CoSi (cobalt monosilicide) [No. 198], suspended 0.98 nm diameter [111]-oriented nanowire, 54 atoms per repeat, as Co27Si27; PBEsol on rescaled r2SCAN geometries (remark: partly reconstructed from the ideal cut); max. site magnetic moment: 1.13 μB; min. on-site moment μ_min (negative if antiparallel to μ_max): -0.03 μB; sum of local magnetic moments per 54-atom cell: 8.48 μB